[SCAN] Al2MoTi (Amm2): calculated band gap = 0.00 eV
[vdW-DF-cx] InSb (P4/nmm): calculated band gap = 0.00 eV; vs measured: InSb (sphalerite, F-43m): band gap 0.17 eV (300 K, direct)
[GW (G0W0 from PBE)] C3PbSi2 (P3m1): calculated band gap = 1.10 eV
[GLLB-SC] Ca2PI (R-3m), +2.4% uniaxial strain along [11-20], other dimensions held: calculated band gap = 3.45 eV
[DFT-PBE] GeO6Si2 (C2), (001) plane strained biaxially by +1.5%: calculated band gap = 4.50 eV
[DFT-r2SCAN] MnFeCo (I4mm), +3.38% shear strain between [100] and [001]: calculated band gap = 0.00 eV
[PBEsol0] Al2As3In (P3m1), (0001) plane strained biaxially by -1%: calculated band gap = 2.21 eV
[DFT-HSE06] AlCr2NbTe6 (R3): calculated band gap = 0.00 eV
[GW (G0W0 from PBE)] ordered AlAs0.75Sb0.25 (Cm): calculated band gap = 1.65 eV
[DFT-PBE] nickeline (NiAs) (P63/mmc), -0.8% biaxial strain in the (0001) plane: calculated band gap = 0.00 eV; vs measured: unstrained NiAs (niccolite, P63/mmc): band gap 0 eV (metallic, no gap)
[PW91] CGe2Si2Sn (Imm2): calculated band gap = 0.00 eV
[GLLB-SC] InGaPAs (R3m), -0.5% biaxial strain in the (0001) plane: calculated band gap = 0.64 eV
[PBE0@PBE] CaO8PbPt3 (R3m): calculated band gap = 2.45 eV
[DFT (LDA)] cubic potassium hexachlorotellurate (Fm-3m), at 2 GPa: calculated band gap = 1.89 eV
[DFT (LDA)] thortveitite-type Ca2As2O7 (C2/m): calculated band gap = 3.26 eV
[HSE06@PBE] Cl5Cs3Zn (I4/mcm), under uniaxial strain of +3% in the [110] direction: calculated band gap = 5.83 eV
[r2SCAN+rVV10] zinc-blende beryllium sulfide (F-43m): calculated band gap = 3.53 eV; vs measured: band gap 5.5 eV
[GW (G0W0 from PBE)] B1 aluminum nitride: calculated band gap = 6.24 eV; vs measured: AlN (2H, P63mc): band gap 6.2 eV (300 K)
[HSE06@PBE] LiInW2O8 (C2/c), +3% shear strain between [100] and [010]: calculated band gap = 4.89 eV
[rev-vdW-DF2] As2Br2GaTa (Pm), at 1.5 GPa: calculated band gap = 0.28 eV
[PBE+SOC] hafnium diselenide, two-dimensional structure, biaxial in-plane strain ε = +4%: calculated band gap = 0.76 eV
[PBE0] AlAs6Ga3In2 (P3m1): calculated band gap = 1.47 eV
[DFT (LDA)] HfO8Ti2Zr (P422), under uniaxial strain of -3% in the [110] direction: calculated band gap = 2.80 eV
[RPBE] Cd3PSb (Cmme) (remark: doubtful: it relaxed to a cell whose proportions differ from the given one's by over 8%): calculated band gap = 0.00 eV